{"compound": "gas-phase dissociative ionization e⁻ + Ir(MeCp)(C4H6) → Ir(C4H6) + MeCp⁺ + 2 e⁻", "system": "ligand: butadiene", "method": "B2GP-PLYP-D3(BJ)//ωB97X-D3(BJ)", "remark": "not checked against measurements; a ground state's spin is unsure", "thermochemical threshold at 0 K [eV]": 13.63}
{"compound": "gas-phase dissociative electron attachment e⁻ + GeF4(SMe2) → GeF4⁻ + Me2S", "method": "ωB97M-V//ωB97X-D3(BJ)", "remark": "not checked against measurements", "thermochemical threshold at 0 K [eV]": -1.03}
{"compound": "gas-phase dissociative ionization e⁻ + TeCl(SMe) → TeCl + SMe⁺ + 2 e⁻", "method": "CCSD(T)//ωB97X-D3(BJ)", "remark": "not checked against measurements", "thermochemical threshold at 0 K [eV]": 11.40}
{"compound": "the gas-phase dissociative ionization e⁻ + SiCl(OMe)2 → Si(OMe)2⁺ + Cl + 2 e⁻", "method": "ωB97M-V//ωB97X-D3(BJ)", "remark": "not checked against measurements", "thermochemical threshold at 0 K [eV]": 11.20}
{"compound": "dissociative electron ionisation of isolated ZrCl(NH₂) (products: ZrCl, NH₂⁺, 2 e⁻)", "method": "B2GP-PLYP-D3(BJ)//ωB97X-D3(BJ)", "remark": "not checked against measurements; a ground state's spin is unsure", "thermochemical threshold at 0 K [eV]": 15.62}
{"compound": "gas-phase reaction e + YF → F⁺ + Y + 2e", "method": "CCSD(T)//ωB97X-D3(BJ)", "remark": "not checked against measurements; an atom's spin-orbit lowering may be too small", "thermochemical threshold at 0 K [eV]": 24.33}
{"compound": "dissociative ionization of gaseous Rh(OH) by electron impact yielding Rh⁺ + OH + 2 e⁻", "method": "r²SCAN-D4//ωB97X-D3(BJ)", "remark": "not checked against measurements; an atom's spin-orbit lowering may be too small", "thermochemical threshold at 0 K [eV]": 10.76}
{"compound": "gas-phase ion-pair formation e⁻ + MoCp(allyl)(CO) → MoCp(allyl)⁻ + CO⁺ + e⁻", "method": "ωB97M-V//ωB97X-D3(BJ)", "remark": "not checked against measurements; a ground state's spin is unsure", "thermochemical threshold at 0 K [eV]": 15.24}
{"compound": "gas-phase dissociative electron attachment e⁻ + SnMe3(GeH3) → SnMe2(GeH3) + CH3⁻", "method": "r²SCAN-D4//ωB97X-D3(BJ)", "remark": "not checked against measurements", "thermochemical threshold at 0 K [eV]": 2.75}
{"compound": "dissociative attachment process e + SiCl₃(OH) → Cl + SiCl₂(OH)⁻ in the gas phase", "method": "PBE0-D3(BJ)//ωB97X-D3(BJ)", "remark": "not checked against measurements", "thermochemical threshold at 0 K [eV]": 2.24}
{"compound": "the gas-phase dissociative ionization e⁻ + AlMe(O2CH) → Al(O2CH) + CH3⁺ + 2 e⁻", "method": "r²SCAN-D4//ωB97X-D3(BJ)", "remark": "not checked against measurements", "thermochemical threshold at 0 K [eV]": 12.16}
{"compound": "the gas-phase dissociative ionization e⁻ + CF2=CFCH=CH2 → C2F3 + C2H3⁺ + 2 e⁻", "system": "parent molecule: 1,1,2-trifluoro-1,3-butadiene", "method": "r²SCAN-D4//ωB97X-D3(BJ)", "thermochemical threshold at 0 K [eV]": 13.82}
{"compound": "gas-phase dissociative ionization e⁻ + GaMe(NMe3) → Ga(NMe3)⁺ + CH3 + 2 e⁻", "method": "r²SCAN-D4//ωB97X-D3(BJ)", "remark": "not checked against measurements", "thermochemical threshold at 0 K [eV]": 7.27}
{"compound": "gas-phase dissociative ionization e⁻ + MgCp(SMe) → MgCp + SMe⁺ + 2 e⁻", "method": "ωB97M-V//ωB97X-D3(BJ)", "remark": "not checked against measurements", "thermochemical threshold at 0 K [eV]": 12.53}
{"compound": "gas-phase electron-impact dissociative ionization e + MoClBr₃ → MoClBr₂⁺ + Br + 2e", "method": "B2GP-PLYP-D3(BJ)//ωB97X-D3(BJ)", "remark": "not checked against measurements", "thermochemical threshold at 0 K [eV]": 11.61}
{"compound": "SiH₃⁻ formation from P(SiH₃)₂ by gas-phase DEA with loss of neutral P(SiH₃)", "method": "B2GP-PLYP-D3(BJ)//ωB97X-D3(BJ)", "remark": "not checked against measurements", "thermochemical threshold at 0 K [eV]": 1.64}
{"compound": "dissociative attachment process e + CF₂Cl₂ → Cl + CF₂Cl⁻ in the gas phase", "method": "ωB97M-V//ωB97X-D3(BJ)", "remark": "not checked against measurements", "thermochemical threshold at 0 K [eV]": 1.43}
{"compound": "the gas-phase dissociative ionization e⁻ + RuO(OH) → RuO + OH⁺ + 2 e⁻", "method": "CCSD(T)//ωB97X-D3(BJ)", "remark": "not checked against measurements; some of this molecule's thresholds have a large triples correction; a ground state's spin is unsure", "thermochemical threshold at 0 K [eV]": 16.89}
{"compound": "gas-phase dissociative electron attachment e⁻ + TiCpH3 → TiCpH2 + H⁻", "method": "ωB97M-V//ωB97X-D3(BJ)", "remark": "not checked against measurements", "thermochemical threshold at 0 K [eV]": 1.52}
{"compound": "I⁻ formation from gas-phase YI by electron attachment with loss of atomic Y", "method": "ωB97M-V//ωB97X-D3(BJ)", "remark": "not checked against measurements; an atom's spin-orbit lowering may be too small", "thermochemical threshold at 0 K [eV]": 0.62}
{"compound": "gas-phase electron-impact dissociative ionization e + SiHF → SiF⁺ + H + 2e", "method": "PBE0-D3(BJ)//ωB97X-D3(BJ)", "remark": "not checked against measurements", "thermochemical threshold at 0 K [eV]": 10.51}
{"compound": "ionizing electron–Ni(CO)₂(PF₃) collision in the gas phase that yields the Ni(CO)₂ cation, a neutral PF₃ fragment and 2 free electrons", "method": "ωB97M-V//ωB97X-D3(BJ)", "remark": "not checked against measurements; far from the other functionals; the double hybrid and the other functionals disagree", "thermochemical threshold at 0 K [eV]": 8.46}
{"compound": "gas-phase ion-pair formation e⁻ + AlCl2(Me-amd) → AlCl(Me-amd)⁺ + Cl⁻ + e⁻", "system": "Me-amd: N,N'-dimethylacetamidinato", "method": "PBE0-D3(BJ)//ωB97X-D3(BJ)", "remark": "not checked against measurements", "thermochemical threshold at 0 K [eV]": 7.32}
{"compound": "SiF₃⁻ formation from gaseous SiF₃(NH₃) by electron-induced dipolar dissociation with loss of NH₃⁺", "method": "PBE0-D3(BJ)//ωB97X-D3(BJ)", "remark": "not checked against measurements", "thermochemical threshold at 0 K [eV]": 8.22}
{"compound": "the gas-phase ion-pair formation e⁻ + Mo(CO) → Mo⁻ + CO⁺ + e⁻", "method": "PBE0-D3(BJ)//ωB97X-D3(BJ)", "remark": "not checked against measurements", "thermochemical threshold at 0 K [eV]": 14.20}
{"compound": "dissociative electron capture by gaseous AlOCl to give AlO + Cl⁻", "method": "ωB97M-V//ωB97X-D3(BJ)", "remark": "not checked against measurements", "thermochemical threshold at 0 K [eV]": 0.78}
{"compound": "the gas-phase dissociative ionization e⁻ + AlCpH → AlCp + H⁺ + 2 e⁻", "method": "ωB97M-V//ωB97X-D3(BJ)", "remark": "not checked against measurements", "thermochemical threshold at 0 K [eV]": 14.49}
{"compound": "the gas-phase dissociative electron attachment e⁻ + SbH2(SiH3) → SbH(SiH3)⁻ + H", "method": "ωB97M-V//ωB97X-D3(BJ)", "remark": "not checked against measurements", "thermochemical threshold at 0 K [eV]": 1.04}
{"compound": "Cl⁻ + Zr(OH)₃⁺ ion-pair channel of gas-phase ZrCl(OH)₃ under electron impact", "method": "B2GP-PLYP-D3(BJ)//ωB97X-D3(BJ)", "remark": "not checked against measurements", "thermochemical threshold at 0 K [eV]": 8.00}
{"compound": "gas-phase electron-impact dissociative ionization e + AlHFCl → AlHF⁺ + Cl + 2e", "method": "r²SCAN-D4//ωB97X-D3(BJ)", "remark": "not checked against measurements", "thermochemical threshold at 0 K [eV]": 12.92}
{"compound": "dissociative electron ionisation of isolated Ni(CO)₂(PF₃) (products: Ni(CO)₂, PF₃⁺, 2 e⁻)", "method": "PBE0-D3(BJ)//ωB97X-D3(BJ)", "remark": "not checked against measurements", "thermochemical threshold at 0 K [eV]": 12.50}
{"compound": "the gas-phase dissociative electron attachment e⁻ + Zr(OH)4 → Zr(OH)3⁻ + OH", "method": "CCSD(T)//ωB97X-D3(BJ)", "remark": "not checked against measurements", "thermochemical threshold at 0 K [eV]": 5.04}